First-principles data

Al$_5$HfMg$_2$ (I4/mmm); r2SCAN meta-GGA; ε$_2$^inter(0.5 eV) 60; ε$_2$^inter(0.75 eV) 43; ε$_2$^inter(1 eV) 38; ε$_2$^inter(1.25 eV) 45; ε$_2$^inter(1.5 eV) 48; ε$_2$^inter(2 eV) 36